Calculations on an O atom (bonded to 2 In and 1 Ga at 1.87 to 2.16 Å) in amorphous In-Ga oxide (In:Ga = 2:1) (defect-free, quenched sample 4) with HSE06 on r2SCAN geometries (remark: such values missed their lab check; a learned potential made the glass) yield a ¹⁷O quadrupolar coupling constant C_Q of 2.29 MHz.
Calculations on Al(CH3)/θ-CuAl2(101) (Al/Cu-terminated) (1.41 nm² cell) with RPBE//rev-vdW-DF2 (remark: not checked against measurements) yield an adlayer formation energy per adsorbate at 0.7/nm², with bulk Al, gaseous CH4 and gaseous H2 as reference states of 0.39 eV, an adlayer formation energy per adsorbate at 4.3/nm², with bulk Al, gaseous CH4 and gaseous H2 as reference states of 0.35 eV, an adlayer formation energy per adsorbate at 5.7/nm², with bulk Al, gaseous CH4 and gaseous H2 as reference states of 0.41 eV, an adlayer formation energy per adsorbate at 7.1/nm², with bulk Al, gaseous CH4 and gaseous H2 as reference states of 0.49 eV, an adlayer formation energy per adsorbate at 8.5/nm², with bulk Al, gaseous CH4 and gaseous H2 as reference states of 0.64 eV and an adlayer formation energy per adsorbate at 9.9/nm², with bulk Al, gaseous CH4 and gaseous H2 as reference states of 0.82 eV.
With RPBE, we obtain for S diffusion along the Σ7 (21-30)[0001] symmetric tilt grain boundary in hcp Ru (remark: the same calculation in r2SCAN missed its lab check) an energy penalty for substitutional occupancy by S relative to its most stable state there of 0.00 eV, an excess energy of the S_Ru–V_Ru defect complex over the most favorable S state there of 0.71 eV and an energy difference between the S interstitial or interstitialcy and the most stable state of S there of 0.13 eV.
Calculations on a Cl atom (bonded to 2 Zr of the surface) of reacted SiMe3Cl (split into C3H9Si (on O) and Cl (on Zr)) on bare m-ZrO2(001) surface (coverage 0.93 per nm²) with HSE06 ΔSCF on r2SCAN+rVV10 geometries (remark: not checked against measurements; the surface is metastable, as it has a lower form; other products may be lower) yield a Cl 2p3/2 core-electron binding energy (CEBE) shift referenced to Cl attached to Si in an isolated Si(CH3)3Cl molecule of -1.16 eV.
Calculations on a Be substitutional on Sn in rutile stannic oxide (P4_2/mnm, #136) (charge -2, Be relaxed off the site) with DFT (PBEsol) yield a shortest Be–O distance among the neighbors of Be and of its initial site of 1.63 Å, a longitudinal spring constant between beryllium and its nearest oxygen atom among the neighbors of its relaxed and initial positions of 6.1 eV/Å², a length of each of the 2nd through 3rd shortest Be–O contacts, counting neighbors of Be and of its unrelaxed position of 1.67 Å, a spring constant for stretching between beryllium and each of the 2nd through 3rd closest oxygen atoms adjacent to it or to its initial position of 4.1 eV/Å², a d(Be–O) for the 4th–5th nearest O atoms among those neighbouring Be or its original site of 2.53 Å and a radial force constant for the 4th to 5th shortest Be–O contacts (counting O atoms neighbouring Be or its unrelaxed site) of -1.9 eV/Å².
Calculations on interstitial Pt in alpha-gallium(III) nitride (charge +3, spin 1/2, about C1 symmetry, nucleus: Ga with 4 N at 1.82 to 2.08 Å and 1 Pt at 2.40 Å, 2.4 Å from the atom with the most spin) with r2SCAN on HSE06 geometries (remark: this charge is never the stable one; the isotropic part lacks core polarization; in a test radical the isotropic part was over 25% off the all-electron value) yield a gallium-69 contact hyperfine constant of -24.8 MHz and a b(⁶⁹Ga) (axial hf term, A∥ = a + 2b) of 1.08 MHz.
Calculations on interstitial H near the interface of pseudomorphic Al0.5Ga0.5N on GaN(0001) (6.3 Å into the Al0.5Ga0.5N from interface 1, the Ga face, (0001), of GaN against Al0.5Ga0.5N, bonded to 1 Ga + 1 N at charge +1, bonded to 2 Al + 1 Ga at charge -1) with HISS (remark: one site in one model; its depth differs with its charge; the same calculation in HSE06 missed its lab check) yield a defect transition level (+1/-1) above EV of GaN of 3.28 eV.
With r2SCAN+rVV10, we obtain for the reaction N2H4 → NHNH2* + H* (dissociative adsorption) on clean (110) surface of Nb (1.23 nm² cell) (remark: not checked against measurements) a binding energy before reaction (negative if bound) of -1.72 eV, an energy change on going from the separated reactants to the product of -3.07 eV and a reaction energy ΔE, separated reactants → product, at the most favorable site found of -3.53 eV.
With rev-vdW-DF2, we obtain for the reaction Cu(hfac)(cod)(g) + Al(CH3)3(g) + 10 H2(g) → CuAl(s) + cod(g) + CH3CCH(g) + C2H4(g) + 3 CH4(g) + 2 H2O(g) + 6 HF(g) (cod: 1,5-cyclooctadiene, hfac: hexafluoroacetylacetonate) (remark: this method missed its lab check, putting depositions too far uphill) a ZPE-uncorrected reaction energy (electronic energies only) of -5.03 eV, a Gibbs free energy change at 200 °C for gaseous reactants and products each at 1 bar of -5.93 eV, a Gibbs free energy change at 300 °C for gaseous reactants and products each at 1 bar of -6.39 eV and a Gibbs free energy change at 400 °C for gaseous reactants and products each at 1 bar of -6.82 eV.
Calculations on gaseous Mo(vtms)(CO)5⁻ (in loosely held pieces, anion of: pentacarbonyl(vinyltrimethylsilane)molybdenum) with ωB97M-V//ωB97X-D3(BJ) yield a GS spin multiplicity of 2.
Calculations on the complex formed by a Li substitutional on Al and a B substitutional on Al in wurtzite aluminium nitride (P6_3mc, #186) (charge 0, spin 1, about C1 symmetry, nucleus: Al with 4 N at 1.87 to 1.91 Å, 3.03 Å from the atom with the most spin) with HSE06 hybrid DFT (remark: the isotropic part lacks core polarization) yield an isotropic component of the aluminum-27 hyperfine interaction of -14.1 MHz and a ²⁷Al dipolar hyperfine coupling b (A∥ = a_iso + 2b) of 0.56 MHz.
Calculations on the [1-10]-axis Σ11 (113) symmetric tilt CSL boundary with chlorine solute atoms in body-centred cubic tungsten (1.0 solute atoms per nm²) with r2SCAN meta-GGA (remark: this method missed its lab check) yield a ΔE_seg of the lowest-energy segregation site vs. the most stable bulk W site (negative = favourable) of -3.28 eV.
With ωB97M-V/SMD//B3LYP-D4 with no outer waters, we obtain for aqueous [Sc(C6H6O7)(H2O)4]⁺ (distorted pentagonal bipyramidal, singlet, ligand bound by 1 alcohol OH and 2 carboxyl O, protonated at carboxyl O and coordinated alcohol O; ligand, in any protonation state: citrate) a lowest Sc–O(carboxyl) Wiberg bond index of 0.43, a highest Sc–O(carboxyl) Wiberg bond order of 0.54, a Wiberg bond order from Sc to the ligand's alcohol OH of 0.29, a lowest Sc–OH2 Wiberg bond index of 0.32 and a highest Wiberg bond index (WBI) between Sc and a coordinated water molecule of 0.34.
Calculations on an In atom (bonded to 6 O; 3.95 Å from the defect) at an O vacancy (charge 0; the missing O was bonded to 4 In; nearest metals In at 1.9 Å, In at 2.0 Å, In at 2.4 Å, In at 2.5 Å and In at 3.6 Å) in In2O3 in the amorphous state with HSE06 on r2SCAN geometries (remark: such values missed their lab check, which had only other elements; a learned potential made the glass; it may ionize in a larger cell) yield an indium-115 quadrupolar coupling C_Q of -104 MHz.
Calculations on HCl dissociation (HCl* → Cl* + H*) on CoSi2(111), Si terminated, at a Cl precoverage of 9.9 per nm² (1.12 nm² cell) with harmonic transition-state theory on optB88-vdW//rev-vdW-DF2 (remark: the same calculation in rev-vdW-DF2 missed its lab check on clean surfaces' barriers; the surface itself rearranges; the layer rearranges into a lower form than its reference; the layer has a lower arrangement that the search missed; counts from the reactant's rearranged layer; may include a further rebuilding of the surface) yield a log₁₀ of the forward rate constant kf (s⁻¹) at 200 °C of -0.4, a log₁₀ of the forward rate constant kf (s⁻¹) at 300 °C of 1.6 and a log₁₀ of the forward rate constant kf (s⁻¹) at 400 °C of 3.1.
Calculations on the complex formed by interstitial H and a Ti substitutional on Hf in tetragonal HfSiO4 (hafnium orthosilicate) (I4_1/amd, #141) (charge 0, spin 1/2, about C1 symmetry, nucleus: Ti with 8 O at 2.03 to 2.33 Å, part of the defect and with the most spin) with HSE06 hybrid DFT yield an atomic spin population (Voronoi partitioning) of 0.917 electrons, a site-projected net spin of s character (PAW sphere) of 0.005 electrons, an integrated p spin density inside the atomic PAW sphere of 0.005 electrons and a d-orbital spin population in the atom's PAW sphere of 0.894 electrons.